Calculated properties

According to DFT (PBE), Pb3SnTi2O9 [P4/mmm] (remark: doubtful) has a directionally averaged hole effective mass (harmonic mean) of 1.602 mₑ.
According to PW91, LiBiHf₂O₆ [C2/m] has a directionally averaged hole effective mass (harmonic mean) of 2.117 mₑ.
At the DFT (PBE) level, ordered YAl₀.₅Ga₀.₅O₃ [R3] (remark: doubtful) shows a directionally averaged hole effective mass (harmonic mean) of 1.854 mₑ.
At the PW91 level, InGaAlP₃ [C222] shows a directionally averaged hole effective mass (harmonic mean) of 0.249 mₑ.